BaSiO₃ [P2₁2₁2₁], Cr-on-Si substitution (Cr(Si)), 1 in 8; DD-r2SCANH; calculated max. energy gap near EF: 6.314 eV; calculated energy separation between the highest filled and lowest empty states: 6.314 eV; total spin magnetic moment of the cell: 2 μ_B; maximum local spin moment: 1.671 μ_B